Computed values

## interstitial Zr inside the layer in free-standing monolayer ZrNCl (β)
rev-vdW-DF2 results
remark: the same atoms are lower as another defect; such values missed their lab check
charge-state transition level (0/+) referenced to the VBM: 1.33 eV
charge-state transition level (0/+) under the CBM: 0.58 eV
ε(+1/0) vs. vacuum: -5.55 eV

## cubic BN, C-for-N substitution (CN), total magnetic moment 0 μB for q = +1 and 1 μB for q = 0
HISS results
remark: this method missed its lab check
charge-state transition level (0/+) referenced to the VBM: 0.65 eV
charge-state transition level (0/+) under the CBM: 6.00 eV

## tetragonal GaAlSb₂ [P4̄m2, no. 115], Pb-for-Al substitution (PbAl), ordered alloy
DD-RSH-CAM results
remark: spin-orbit coupling matters here, and is left out; this method missed its lab check
charge-state transition level (0/+) referenced to the VBM: 1.00 eV
charge-state transition level (0/+) under the CBM: 0.16 eV

## monoclinic HfO2 [P21/c], Ca on Hf's site next to Ti on Hf's site, in its lowest form at each charge
r²SCAN results
remark: the pair may not be bound; its two charges lie on unlike sites or axes; not checked against measurements
charge-state transition level (3−/2−) referenced to the VBM: 3.91 eV
shift per unit pressure of the (-2/-3) defect level measured from the valence band edge, E_T − E_V: 27 meV/GPa
pressure coefficient of E_C − ε(-2/-3): -22 meV/GPa